Calculated properties

formula	space group	system	experimental value	functional	remark	result
Ag1 Cl6 Cu1 In1 Tl1	R3	-	-	r2SCAN	doubtful: two programs disagree under PBEsol	c-axis lattice parameter 21.68 Å
Hf1 Sn1 V1	I4/mmm	-	-	BLYP	-	ΔHf -0.04 eV per atom
Mg2 S5 Te1 Zn4	P3	-	-	HSE06	-	compression modulus 63 GPa
Al4 Au4 La1 Sc2 Y1	C2/m	-	-	PBEsol	without LO-TO splitting	highest Γ-point phonon frequency 335 1/cm
Ir1 Na1 Se2	R-3m	-	-	WC	doubtful: it includes the strain energy of another functional's geometry	ΔHf -0.58 eV per atom
InGaS2	C2/c	-	-	MACE-MPA-0 (machine-learned potential)	-	mean atomic volume 26.5 Å3/atom
C1 N1 Nb4	I-4m2	-	-	HSE06	doubtful: it includes the strain energy of another functional's geometry	ΔHf -0.71 eV per atom
ordered Cd0.5Hg0.5C2N2Se1.5S0.5	P1	-	-	r2SCAN	-	ΔHf 0.18 eV per atom
O7 P2 Sr2	C2/m	-	O7 P2 Sr2 (α, Pnma): static permittivity 7.1 (ceramic, at microwave frequency)	r2SCAN+D4	-	static εr 8.1
Al4 Cu1 Pt1 Sc2	Amm2	-	-	r2SCAN+SOC	-	mean density of states in a window of roughly ±0.2 eV centred on EF 0.276 states/eV per atom
Ba3 Cu2 O5 S2 Sc2	I4/mmm	-	-	r2SCAN+D3(BJ)-ATM	without LO-TO splitting	highest Γ-point phonon frequency 721 1/cm
Ag1 Cu1 Ga2 S1 Te3	Cm	+1.5% biaxial strain in the (001) plane	-	r2SCAN+SOC	-	mean atomic volume 26.8 Å3/atom
Ga4 Hf1 Sb4 Sc3	I4mm	-	-	rSCAN	doubtful: it includes the strain energy of another functional's geometry	ΔHf -0.52 eV per atom
Li2O	P42/mnm	+3% biaxial strain in the (001) plane, other dimensions held	-	PBEsol	-	computed min. direct gap 3.100 eV
Li3SbSe4	I-42m	-	-	TPSSh	-	mean atomic volume 25.2 Å3/atom
Al3 As2 Sb1	P3m1	-	-	r2SCAN	-	ΔHf -0.47 eV per atom